Simulation summary

| Formula | Symmetry | Theory | Result |
|---|---|---|---|
| C₁₁H₁₁F₃N₂O₄S | No. 2 | r2SCAN+rVV10 | average electron effective mass 24.00 m₀ |
| BaPt₃Al₂ intermetallic | No. 191 | r2SCAN | E_f -1.03 eV/atom |